Computed values

DD-PBE0 on HSE06 geometries predicts that N on O's site next to N on O's site in rutile GeO2 (P42/mnm) (charge +1, spin 1/2, about C1 symmetry, nucleus: Ge with 5 O at 1.84 to 1.93 Å and 1 N at 1.93 Å, 1.93 Å from the atom with the most spin) (remark: this charge is never the stable one; the sign means little, as η is near 1) has an e²qQ/h of ⁷³Ge of -27.8 MHz.
r²SCAN ΔSCF on r²SCAN+rVV10 geometries predicts that a C atom (bonded to O and 2 C, and to O of the surface) of intact adsorbed hexafluoroacetylacetone (enol) on bare MgO (100) substrate (coverage 0.71 per nm²) (remark: not checked against measurements; at best metastable, as a reacted form is lower; a bond of the surface opens) has a chemical shift in C 1s binding energy against C bonded to O and 2 C in gaseous 1,1,1,5,5,5-hexafluoro-2,4-pentanedione (bonds of 1.23, 1.43 and 1.54 Å to heavy atoms) of -1.37 eV, an initial-state part of the C 1s shift (relative to C bonded to O and 2 C in gaseous Hhfac, 1.23, 1.43 and 1.54 Å from its heavy neighbours) of -0.43 eV and a final-state (screening) part of the C 1s shift (relative to C bonded to O and 2 C in gaseous Hhfac, 1.23, 1.43 and 1.54 Å from its heavy neighbours) of -0.94 eV.